Simulation summary

Formula	Space group	Method	Mixing energy relative to InP and GaP in the F4̄3m structure [meV per atom]
ordered In₀.₇₅Ga₀.₂₅P	P4̄3m	PET-OMAD-S (machine-learned potential)	14.42